{"formula": "P substituting for Al at the Σ5 (310)[001] symmetric tilt grain boundary in RhAl with the CsCl structure", "case": "one solute per 0.84 nm² of boundary area", "xc": "r²SCAN", "remark": "not checked against measurements", "solute-induced change in the work of separation per solute atom in the Rice-Wang model, lowest-energy site on either fracture surface (negative = embrittling) [eV]": -1.17, "change in work of separation per unit area (solute at its most stable site on either fracture surface) [J/m2]": -0.22, "energy to transfer the solute from a substitutional site in bulk RhAl to its most stable site on either fracture surface [eV]": -2.83}
{"formula": "Te at the Σ5 symmetric tilt grain boundary on the (210) plane with [001] tilt axis in fcc Cu", "case": "one solute per 0.86 nm² of boundary area", "xc": "r²SCAN", "remark": "only its sign was checked against measurements", "solute-induced change in the work of separation per solute atom in the Rice-Wang model, lowest-energy site on either fracture surface (negative = embrittling) [eV]": -2.41, "change in work of separation per unit area (solute at its most stable site on either fracture surface) [J/m2]": -0.45}
{"formula": "Ru substituting for Al at the Σ3 (111)[1-10] symmetric tilt grain boundary in NiAl with the CsCl structure", "case": "one solute per 0.57 nm² of boundary area", "xc": "RPBE", "remark": "not checked against measurements", "solute-induced change in the work of separation per solute atom in the Rice-Wang model, solute staying where cleavage leaves it (negative = embrittling) [eV]": 0.81}
{"formula": "F segregant at the N-terminated Mo(110)/TiN(111) coincidence interface", "case": "1 solute per 0.98 nm², 14:13 surface unit cell match, twist angle 0.8°, TiN strain 0.2% and -2.7%", "xc": "RPBE", "remark": "the same calculation in r2SCAN missed its lab check; an idealized interface, with no sites tried inside the TiN; the fracture surfaces are metastable", "solute-induced change in the work of separation per solute atom in the Rice-Wang model, solute on the Mo side after fracture (negative = embrittling) [eV]": -3.41}
{"formula": "Ti replacing Si at the (110) twin boundary in NiSi with the MnP structure", "case": "one solute per 0.68 nm² of boundary area", "xc": "r²SCAN", "remark": "not checked against measurements; the fracture surfaces are metastable", "solute-induced change in the work of separation per solute atom in the Rice-Wang model, lowest-energy site on either fracture surface (negative = embrittling) [eV]": 0.29, "change in work of separation per unit area (solute at its most stable site on either fracture surface) [J/m2]": 0.07, "energy to transfer the solute from a substitutional site in bulk NiSi to its most stable site on either fracture surface [eV]": -0.66}
{"formula": "Ni impurity at the (10-11) symmetric tilt boundary with [1-210] tilt axis in hexagonal close-packed Ru", "case": "one solute per 0.66 nm² of boundary area", "xc": "r²SCAN", "remark": "only its sign was checked against measurements", "solute-induced change in the work of separation per solute atom in the Rice-Wang model, lowest-energy site on either fracture surface (negative = embrittling) [eV]": -0.17, "change in work of separation per unit area (solute at its most stable site on either fracture surface) [J/m2]": -0.04}
{"formula": "Sn solute atom at the Σ9 (221) symmetric tilt grain boundary about the [1-10] axis in body-centred cubic Mo", "case": "one solute per 0.89 nm² of boundary area", "xc": "RPBE", "remark": "only its sign in r2SCAN was checked against measurements", "solute-induced change in the work of separation per solute atom in the Rice-Wang model, lowest-energy site on either fracture surface (negative = embrittling) [eV]": -1.60}
{"formula": "interfacial Th in the Ir(111)/SiO2(0001) coincidence interface (crystalline SiO2, α-quartz structure, O-terminated)", "case": "1 solute per 0.83 nm², 13:4 surface unit cell match, twist angle 13.9°, SiO2 strain -0.4% and -0.4%", "xc": "RPBE", "remark": "the same calculation in r2SCAN missed its lab check; an idealized interface, with no sites tried inside the SiO2; the partner has distorted; the fracture surfaces are metastable; the bare oxygen-rich face may have a lower form", "solute-induced change in the work of separation per solute atom in the Rice-Wang model, solute on the Ir side after fracture (negative = embrittling) [eV]": 2.97}
{"formula": "Cu substituting for Sc at the Σ5 (310)[001] symmetric tilt grain boundary in L1_2-Al3Sc", "case": "one solute per 1.06 nm² of boundary area", "xc": "r²SCAN", "remark": "not checked against measurements", "solute-induced change in the work of separation per solute atom in the Rice-Wang model, lowest-energy site on either fracture surface (negative = embrittling) [eV]": -0.49, "change in work of separation per unit area (solute at its most stable site on either fracture surface) [J/m2]": -0.07, "energy to transfer the solute from a substitutional site in bulk Al3Sc to its most stable site on either fracture surface [eV]": -1.50}
{"formula": "Bi impurity at the coincidence-matched Cu(111)/Ta(110) (bcc) heterointerface", "case": "one solute per 0.78 nm² of interface, lattice-matched at 14:10 surface cells with a 10.2° twist, mismatch strain of 3.1% and -2.7% taken up by Ta", "xc": "RPBE", "remark": "the same calculation in r2SCAN missed its lab check; an idealized interface, with no sites tried inside the Ta; the conductor would break within itself first", "solute-induced change in the work of separation per solute atom in the Rice-Wang model, solute on the Ta side after fracture (negative = embrittling) [eV]": -2.39}
{"formula": "Cl at the coincidence-lattice interface between Cu(111) and Si-terminated 3C-SiC(111)", "case": "1 solute per 0.72 nm², 13:9 surface unit cell match, twist angle 13.9°, SiC strain -1.4% and -1.4%", "xc": "RPBE", "remark": "the same calculation in r2SCAN missed its lab check; an idealized interface, with no sites tried inside the SiC; the conductor would break within itself first", "solute-induced change in the work of separation per solute atom in the Rice-Wang model, solute on the Cu side after fracture (negative = embrittling) [eV]": -1.95}
{"formula": "interstitial C at the coincidence interface of IrAl(110) with Ta-terminated WC-type TaN(0001)", "case": "one solute atom per 1.14 nm², matched at 9:16 surface cells, rotated by 5.9°, TaN strained by -0.4% and -4.2%", "xc": "r²SCAN", "remark": "this method missed its lab check; an idealized interface, with no sites tried inside the TaN; the host has moments that may be an artifact; the conductor would break within itself first", "effect of solute on work of separation, per solute atom, Rice-Wang (positive = cohesion-enhancing, negative = embrittling), IrAl-side fracture surface carrying the solute [eV]": 0.67, "ΔW_sep (solute on the IrAl fracture surface) [J/m2]": 0.09}